crystal & case & functional & shortest Cu–Cu bond [Å] & max. Cu-Cu bond distance [Å] & distance from Cu to the nearest C atom of the adsorbate [Å] & longest Cu–C bond length to the adsorbate [Å] \\
\hline
pristine copper (111) substrate & surface Cu atom (bonded to 9 Cu, and to 2 C of the adsorbate; 0.1 Å above the adsorbate-free surface's top heavy atom; one of 2 alike) beside intact adsorbed CpH, coverage 1.14 per nm² & r²SCAN+rVV10 & 2.50 & 2.62 & 2.19 & 2.31 \\